Simulation summary

calcite-type gallium borate, Si atom occupying a Ga lattice site, substituted fraction x = 1/8
functional: rVV10
remark: doubtful: it includes the strain energy of another functional's geometry
substitution energy: 0.89 eV

GeSi [P6̄m2, no. 187], Ga atom occupying a Si lattice site (next to 4 Si), substituted fraction x = 1/16
functional: DFT-PBE
substitution energy: 0.32 eV

HfN₄Zr₃ [P6̄m2, no. 187], O atom occupying a N lattice site (next to 3 Hf and 3 Zr), substituted fraction x = 1/16
functional: SevenNet-0 (machine-learned potential)
substitution energy: -1.52 eV

C₆Si₅Sn [Pm, no. 6], Ga atom occupying a Si lattice site (site 1 of 5), substituted fraction x = 1/10
functional: DFT-PBE
remark: doubtful: it includes the strain energy of another functional's geometry
substitution energy: 2.33 eV

CaMg2Bi2 [P-3m1], In substituting for Mg, 1 in 12
functional: PET-OMat-S (machine-learned potential)
substitution energy: 0.94 eV

NiPtSi₂ [Pmn2₁, no. 31], Fe atom occupying a Ni lattice site, substituted fraction x = 1/8
functional: DFT (LDA)
substitution energy: -0.26 eV

In₃PSb₂ [P3m1, no. 156], S atom occupying a Sb lattice site (site 1 of 2), substituted fraction x = 1/8
functional: PBE+SOC
substitution energy: -0.39 eV

CdSnSi2O7 [C2], Bi substituting for Si, 1 in 6
functional: PET-OMat-S (machine-learned potential)
substitution energy: 7.13 eV

delta′-dititanium nitride, C atom occupying a N lattice site, substituted fraction x = 1/10
functional: DFT-PBE
substitution energy: 1.90 eV

MgZnSiGeO6 [R3], Sb substituting for Mg, 1 in 4
functional: DFT-PBE
substitution energy: 7.43 eV

GeSi₇Ti₄ [C2, no. 5], Zr atom occupying a Ti lattice site (site 2 of 3), substituted fraction x = 1/8
functional: DFT-PBE
substitution energy: 0.14 eV

Te₅Y₂ [P2₁/m, no. 11], Se atom occupying a Te lattice site (site 4 of 5), substituted fraction x = 1/20
functional: PBE+D3(BJ)
substitution energy: -0.39 eV